DFT-r2SCAN run on Ti3O5(SeO3) [P1] finished: second-order elastic constant C24 = 4.2 GPa, second-order elastic constant C25 = -3.3 GPa, second-order elastic constant C26 = 6.6 GPa, second-order elastic constant C34 = 12.7 GPa, second-order elastic constant C35 = -23.1 GPa, second-order elastic constant C36 = -7.5 GPa
DFT-r2SCAN run on MgAg2Au5 [I4/mmm] finished: second-order elastic constant C11 = 154 GPa, second-order elastic constant C12 = 110 GPa, second-order elastic constant C13 = 115 GPa, second-order elastic constant C33 = 157 GPa, second-order elastic constant C44 = 43.7 GPa, second-order elastic constant C66 = 33.7 GPa
DFT-r2SCAN run on AgCrSnS3 [Cmcm] finished: second-order elastic constant C44 = 20.0 GPa, second-order elastic constant C55 = 30.6 GPa, second-order elastic constant C66 = 24.2 GPa
r2SCAN+rVV10 run on TlC6OF5 [P-1] finished: second-order elastic constant C24 = -7.9 GPa, second-order elastic constant C25 = -3.3 GPa, second-order elastic constant C26 = 6.9 GPa, second-order elastic constant C34 = -3.3 GPa, second-order elastic constant C35 = 7.5 GPa, second-order elastic constant C36 = 1.8 GPa